Computed values

formula & symmetry & case & measured & theory & result \\
\hline
KLaNb2O6 & P4/mmm, No. 123 & - & - & r2SCAN & calculated density 5.821 g/cm3; average nearest-neighbor distance ⟨dNN⟩ 2.170 Å; unit-cell parameter a 4.047 Å; unit-cell parameter c 8.010 Å; average distance from the Nb site to its 6 nearest neighbors 2.021 Å \\
Tl2TeO3 & C2/m & - & - & PBEsol & calculated density 7.726 g/cm3; average nearest-neighbor distance ⟨dNN⟩ 2.138 Å; unit-cell parameter a 11.64 Å; unit-cell parameter b 6.075 Å; unit-cell parameter c 7.305 Å; β (conventional cell) 103.5 ° \\
Pd3NiGe2Si2 & Pm, No. 6 & - & - & PBEsol & calculated density 8.274 g/cm3; average nearest-neighbor distance ⟨dNN⟩ 2.394 Å; unit-cell parameter a 5.586 Å; unit-cell parameter b 3.447 Å; unit-cell parameter c 6.039 Å; β (conventional cell) 90.03 ° \\
InTe & Fm-3m & -2% uniaxial strain along [001] & unstrained InTe (I4/mcm): density 6.29 g/cm³ (298 K) & PBE & calculated density 6.554 g/cm3; average nearest-neighbor distance ⟨dNN⟩ 3.081 Å; smallest first-neighbour distance of indium 3.081 Å; longest In bond length in the first coordination shell 3.157 Å; avg. transverse strain εT 0.443 % \\
HfMoTi2O8 & C2/m, No. 12 & - & - & PBEsol & calculated density 6.236 g/cm3; average nearest-neighbor distance ⟨dNN⟩ 1.976 Å; unit-cell parameter a 9.370 Å; unit-cell parameter b 6.056 Å; unit-cell parameter c 4.676 Å; β (conventional cell) 90.48 ° \\
Be3NBi & Pmmm & - & - & PBE & calculated density 6.318 g/cm3; average nearest-neighbor distance ⟨dNN⟩ 1.968 Å; unit-cell parameter a 2.920 Å; unit-cell parameter b 3.418 Å; unit-cell parameter c 6.582 Å; average distance from the N site to its 6 nearest neighbors 1.772 Å \\
Na6GeS & P-6m2, No. 187 & - & - & PBEsol & calculated density 1.997 g/cm3; average nearest-neighbor distance ⟨dNN⟩ 2.928 Å; unit-cell parameter a 5.088 Å; unit-cell parameter c 8.998 Å; average distance from the Ge site to its 11 nearest neighbors 3.124 Å \\
HfW3O8 & Immm, No. 71 & - & - & PBE & calculated density 10.11 g/cm3; average nearest-neighbor distance ⟨dNN⟩ 2.011 Å; unit-cell parameter a 5.796 Å; unit-cell parameter b 6.905 Å; unit-cell parameter c 7.040 Å; average distance from the W site to its 6 nearest neighbors 2.029 Å \\
AlV3O6 & R3, No. 146 & - & - & PBE & calculated density 4.650 g/cm3; average nearest-neighbor distance ⟨dNN⟩ 1.938 Å; unit-cell parameter a 4.970 Å; unit-cell parameter c 13.81 Å; average distance from the V site to its 6 nearest neighbors 2.031 Å \\
Pb3Ag3AsP2 & P-6, No. 174 & - & - & PBEsol & calculated density 9.392 g/cm3; average nearest-neighbor distance ⟨dNN⟩ 2.761 Å; unit-cell parameter a 7.042 Å; unit-cell parameter c 4.455 Å; average distance from the Pb site to its 15 nearest neighbors 3.336 Å \\
SnP2 & P2_1/m, No. 11 & - & - & PBE+D3(BJ) & calculated density 4.725 g/cm3; average nearest-neighbor distance ⟨dNN⟩ 2.325 Å; unit-cell parameter a 4.581 Å; unit-cell parameter b 3.875 Å; unit-cell parameter c 7.412 Å; β (conventional cell) 105.1 ° \\
Cs2YAgF6 & Fm-3m, No. 225 & +3% biaxial strain in the (110) plane & - & PBE & calculated density 4.506 g/cm3; average nearest-neighbor distance ⟨dNN⟩ 2.429 Å; smallest first-neighbour distance of silver 2.501 Å; longest Ag bond length in the first coordination shell 2.644 Å; ε⊥ (normal to the (110) plane) -3.208 % \\
Li4AgI5 & I4/mmm, No. 139 & - & - & PBE & calculated density 4.591 g/cm3; average nearest-neighbor distance ⟨dNN⟩ 3.001 Å; unit-cell parameter a 4.284 Å; unit-cell parameter c 30.36 Å; average distance from the I site to its 6 nearest neighbors 3.031 Å \\
Nb2Pt3Co3 & P-4m2, No. 115 & - & - & PBEsol & calculated density 14.51 g/cm3; average nearest-neighbor distance ⟨dNN⟩ 2.650 Å; unit-cell parameter a 3.778 Å; unit-cell parameter c 7.599 Å; average distance from the Pt site to its 12 nearest neighbors 2.684 Å \\
TaTiSi & F-43m & - & - & PBEsol & calculated density 7.584 g/cm3; average nearest-neighbor distance ⟨dNN⟩ 2.634 Å; unit-cell parameter a 6.082 Å; average distance from the Ti site to its 8 nearest neighbors 2.634 Å \\
HfSeTe & P3m1, No. 156 & - & - & PBE+D3(BJ) & calculated density 8.052 g/cm3; average nearest-neighbor distance ⟨dNN⟩ 2.732 Å; unit-cell parameter a 3.793 Å; unit-cell parameter c 6.374 Å; average distance from the Hf site to its 6 nearest neighbors 2.769 Å \\
TiVS4 & P-3m1 & - & - & PBE+D3(BJ) & calculated density 3.705 g/cm3; average nearest-neighbor distance ⟨dNN⟩ 2.374 Å; unit-cell parameter a 3.261 Å; unit-cell parameter c 11.05 Å; average distance from the V site to its 6 nearest neighbors 2.360 Å \\
GeSiSb2Cl2 & Pmm2 & - & - & r2SCAN+D3(BJ) & calculated density 3.887 g/cm3; average nearest-neighbor distance ⟨dNN⟩ 2.443 Å; unit-cell parameter a 3.888 Å; unit-cell parameter b 3.968 Å; unit-cell parameter c 11.50 Å; average distance from the Sb site to its 2 nearest neighbors 2.577 Å \\
alpha-scandium & - & - & density 2.992 g/cm³ (hcp, 293 K, X-ray), a = 3.308, c = 5.267 Å (hcp, 298 K) & PBEsol & calculated density 3.159 g/cm3; average nearest-neighbor distance ⟨dNN⟩ 3.168 Å; unit-cell parameter a 3.277 Å; unit-cell parameter c 5.082 Å; average distance from the Sc site to its 12 nearest neighbors 3.223 Å \\
ZrWC & Pm & - & - & PBEsol & calculated density 12.16 g/cm3; average nearest-neighbor distance ⟨dNN⟩ 2.363 Å; unit-cell parameter a 5.502 Å; unit-cell parameter b 5.139 Å; unit-cell parameter c 5.545 Å; β (conventional cell) 90.43 ° \\
Hf8C5 & R-3m, No. 166 & - & - & PBE & calculated density 12.40 g/cm3; average nearest-neighbor distance ⟨dNN⟩ 2.275 Å; unit-cell parameter a 6.565 Å; unit-cell parameter c 16.01 Å; d_avg (Hf site to first-shell neighbours) 2.288 Å \\
MgSiSb2 & Pna2_1, No. 33 & - & - & PBE & calculated density 3.961 g/cm3; average nearest-neighbor distance ⟨dNN⟩ 2.654 Å; unit-cell parameter a 7.560 Å; unit-cell parameter b 9.027 Å; unit-cell parameter c 7.271 Å; average distance from the Sb site to its 4 nearest neighbors 2.727 Å \\
GeTiCSn & Pmm2, No. 25 & - & - & PBE & calculated density 5.320 g/cm3; average nearest-neighbor distance ⟨dNN⟩ 2.220 Å; unit-cell parameter a 3.455 Å; unit-cell parameter b 3.466 Å; unit-cell parameter c 6.548 Å; average distance from the Ti site to its 2 nearest neighbors 2.020 Å \\
Sc2AlN3 & Imm2, No. 44 & - & - & PBEsol & calculated density 3.403 g/cm3; average nearest-neighbor distance ⟨dNN⟩ 1.973 Å; unit-cell parameter a 3.301 Å; unit-cell parameter b 10.02 Å; unit-cell parameter c 4.691 Å; average distance from the Sc site to its 4 nearest neighbors 2.086 Å \\
cubic PbTiO3 & Pm-3m & - & a = 3.97 Å (cubic); PbTiO3 (P4mm): density 7.78 g/cm³ (ceramic) & PBEsol & calculated density 8.332 g/cm3; average nearest-neighbor distance ⟨dNN⟩ 2.124 Å; unit-cell parameter a 3.923 Å; average distance from the Ti site to its 6 nearest neighbors 1.962 Å \\
ZrPtS2Se2 & P2/m, No. 10 & - & - & PBE+D3(BJ) & calculated density 6.614 g/cm3; average nearest-neighbor distance ⟨dNN⟩ 2.496 Å; unit-cell parameter a 5.884 Å; unit-cell parameter b 3.687 Å; unit-cell parameter c 5.920 Å; β (conventional cell) 96.41 ° \\
Sc2YAlO6 & R3 & - & - & PBE & calculated density 4.258 g/cm3; average nearest-neighbor distance ⟨dNN⟩ 2.016 Å; unit-cell parameter a 5.342 Å; unit-cell parameter c 14.29 Å; average distance from the Y site to its 3 nearest neighbors 2.178 Å \\
Pt6Ge2Si & P-6, No. 174 & - & - & PBEsol & calculated density 16.57 g/cm3; average nearest-neighbor distance ⟨dNN⟩ 2.464 Å; unit-cell parameter a 6.662 Å; unit-cell parameter c 3.504 Å; d_avg (Pt site to first-shell neighbours) 2.706 Å \\
LiCuAl2 & P-3m1, No. 164 & - & - & PBEsol & calculated density 2.779 g/cm3; average nearest-neighbor distance ⟨dNN⟩ 2.471 Å; unit-cell parameter a 4.169 Å; unit-cell parameter c 4.942 Å; average distance from the Li site to its 8 nearest neighbors 2.924 Å \\
ZrNbN2 & P4/mmm, No. 123 & - & - & LDA & calculated density 8.034 g/cm3; average nearest-neighbor distance ⟨dNN⟩ 2.221 Å; unit-cell parameter a 3.142 Å; unit-cell parameter c 4.441 Å; shortest Nb–X distance (X any atom) 2.221 Å \\
HgSiSe3 & Cm & at 1.5 GPa & - & rVV10 & calculated density 6.152 g/cm3; average nearest-neighbor distance ⟨dNN⟩ 2.428 Å; d_avg (Hg site to first-shell neighbours) 2.903 Å \\
WP & P-6m2 & - & WP (MnP-type, Pnma): density 12.3 g/cm³ & PBEsol & calculated density 12.51 g/cm3; average nearest-neighbor distance ⟨dNN⟩ 2.446 Å; unit-cell parameter a 3.212 Å; unit-cell parameter c 3.190 Å; average distance from the P site to its 6 nearest neighbors 2.446 Å \\